| formula | symmetry | case | functional | remark | result |
|---|---|---|---|---|---|
| Ni2Si2Zr | I4/mmm, no. 139 | substitutional Al impurity at the Ni site (Al_Ni), 1 of 10 replaced | vdW-DF2 | - | density of states within about 0.4 eV of the Fermi level 0.475 states/eV per atom |
| MgNiP | P4/nmm, no. 129 | - | r2SCAN+rVV10 | - | density of states within about 0.4 eV of the Fermi level 0.522 states/eV per atom |
| AgAl3Pt4Y2 | P-4m2, no. 115 | - | DFT (PBEsol) | - | density of states within about 0.4 eV of the Fermi level 0.452 states/eV per atom; shear modulus (Hill average) 35.67 GPa; Young's modulus (Hill average) 98.47 GPa; elastic constant C11 163.5 GPa; elastic constant C12 129.7 GPa; elastic constant C13 117.3 GPa |
| NbSb4V | Cm, no. 8 | - | optB88-vdW | - | density of states within about 0.4 eV of the Fermi level 0.358 states/eV per atom |
| Ag2Au3In3 | P6_3/mcm, no. 193 | substitutional Cd impurity at the Ag site (Cd_Ag), 1 of 8 replaced | HSE06 hybrid DFT | - | density of states within about 0.4 eV of the Fermi level 0.248 states/eV per atom |
| hafnium(IV) telluride | P-3m1, no. 164 | substitutional Ta impurity at the Hf site (Ta_Hf), 11.1% Ta doping, -2.4% biaxial strain in the (0001) plane | optB88-vdW | - | density of states within about 0.4 eV of the Fermi level 0.329 states/eV per atom |
| fluorite-type nickel disilicide | - | - | DFT-LDA | - | density of states within about 0.4 eV of the Fermi level 0.289 states/eV per atom |
| Cu3In4Ni5 | P2/m, no. 10 | substitutional Al impurity at the In site (Al_In) (next to 3 Cu and 7 Ni), 1 of 8 replaced | DFT (PBEsol) | - | density of states within about 0.4 eV of the Fermi level 0.514 states/eV per atom |
| Ti6In2N | P4/mmm | Ga substituting for In, 1 in 8 | HSEsol | - | density of states within about 0.4 eV of the Fermi level 0.737 states/eV per atom |
| N6Ta3TiW2 | P3m1, no. 156 | - | r2SCAN meta-GGA | - | density of states within about 0.4 eV of the Fermi level 0.312 states/eV per atom; spin polarisation near the Fermi level -18.32 %; largest spin moment on one atom 0.301 μB |
| Al2Ni3 | Fdd2, no. 43 | substitutional Pt impurity at the Ni site (Pt_Ni) (site 1 of 2), 1 of 18 replaced | HSE06 hybrid DFT | - | density of states within about 0.4 eV of the Fermi level 0.361 states/eV per atom |
| BiMg2Pd | P4/mmm, no. 123 | - | DFT (PBEsol) | - | density of states within about 0.4 eV of the Fermi level 0.356 states/eV per atom |
| Ge2Rh3 | P-3m1, no. 164 | neutral Ge monovacancy (V_Ge), periodic cell with 30 atoms | HSE06 hybrid DFT | doubtful | density of states within about 0.4 eV of the Fermi level 0.321 states/eV per atom |
| AgBiPd6 | P4/mmm, no. 123 | neutral Bi monovacancy (V_Bi), periodic cell with 32 atoms | rev-vdW-DF2 | - | density of states within about 0.4 eV of the Fermi level 0.925 states/eV per atom |
| LaNi4Sc | F-43m, no. 216 | neutral Ni monovacancy (V_Ni), periodic cell with 24 atoms | DFT-LDA | - | density of states within about 0.4 eV of the Fermi level 0.758 states/eV per atom |
| ordered Mg0.5Zn1.5LaIn2 | P-4m2, no. 115 | neutral In on the Zn site (In_Zn) (4-fold site), periodic cell with 30 atoms | r2SCAN meta-GGA | - | density of states within about 0.4 eV of the Fermi level 0.306 states/eV per atom |
| B2Ca3PdPt6 | C2/m, no. 12 | substitutional Au impurity at the Pt site (Au_Pt), 1 of 18 replaced | r2SCAN meta-GGA | - | density of states within about 0.4 eV of the Fermi level 0.234 states/eV per atom |
| HfZrCSb | P63mc | - | BLYP | - | density of states within about 0.4 eV of the Fermi level 0.478 states/eV per atom |
| θ-Al2Cu | - | substitutional Cd impurity at the Cu site (Cd_Cu), doped with 25% cadmium | M11-L | - | density of states within about 0.4 eV of the Fermi level 0.299 states/eV per atom |
| Al2FeMnPt2Ti2 | P-4m2, no. 115 | - | r2SCAN meta-GGA | doubtful | density of states within about 0.4 eV of the Fermi level 0.701 states/eV per atom; spin polarisation near the Fermi level -21.90 %; largest spin moment on one atom 3.086 μB |
| Mg3Ru | I4/mmm, no. 139 | neutral Mg monovacancy (V_Mg) (site 3 of 3), periodic cell with 32 atoms | HSE06 hybrid DFT | - | density of states within about 0.4 eV of the Fermi level 0.429 states/eV per atom |
| Ca2GaPd3 | R-3m, no. 166 | - | HSE06 hybrid DFT | - | density of states within about 0.4 eV of the Fermi level 0.320 states/eV per atom; shear modulus (Hill average) 34.91 GPa; Young's modulus (Hill average) 92.41 GPa; elastic constant C11 145.9 GPa; elastic constant C12 49.58 GPa; elastic constant C13 57.33 GPa |
| TiTa5Al2C4 | P-3m1 | - | DFT (PBEsol) | - | density of states within about 0.4 eV of the Fermi level 0.245 states/eV per atom |
| Ca3Cu2O5 | Immm, no. 71 | substitutional F impurity at the O site (F_O) (site 3 of 3), doped with 20% fluorine | SOGGA11 | - | density of states within about 0.4 eV of the Fermi level 0.191 states/eV per atom |
| TiTaV2Ge2 | P4mm | Zr substituting for Ta, 1 in 4 | MS-B86bl | - | density of states within about 0.4 eV of the Fermi level 0.483 states/eV per atom |
| Hf3PtAl3Ge2 | P31m | neutral Pt-on-Hf antisite, 27-atom cell | SG4 | - | density of states within about 0.4 eV of the Fermi level 0.504 states/eV per atom |
| MgTaPd6 | P4/mmm | - | TM | - | density of states within about 0.4 eV of the Fermi level 0.542 states/eV per atom |
| CaIrNi | C2/m | neutral Ir-on-Ni antisite, 36-atom cell | optB88-vdW | - | density of states within about 0.4 eV of the Fermi level 0.732 states/eV per atom |
| CoRu3 | P-6m2, no. 187 | neutral interstitial C (C_i), periodic cell with 36 atoms | HSE06 hybrid DFT | doubtful: the cells may be in different spin or electronic states, so their differences needn't come from the stated change | density of states within about 0.4 eV of the Fermi level 0.549 states/eV per atom; spin polarisation near the Fermi level -5.27 %; net spin moment of the cell 17.98 μB; largest spin moment on one atom 2.287 μB |
| AgBa2CIr | P4/mmm, no. 123 | - | DFT-LDA | - | density of states within about 0.4 eV of the Fermi level 0.432 states/eV per atom |
| Au4Cu5 | I4/mmm, no. 139 | substitutional Zn impurity at the Cu site (Zn_Cu) (next to 6 Au and 6 Cu), 1 of 15 replaced | r2SCAN meta-GGA | - | density of states within about 0.4 eV of the Fermi level 0.244 states/eV per atom |
| diiron silicide | P-3m1, no. 164 | - | HSE12 | - | density of states within about 0.4 eV of the Fermi level 0.301 states/eV per atom; spin polarisation near the Fermi level -39.39 %; largest spin moment on one atom 3.080 μB |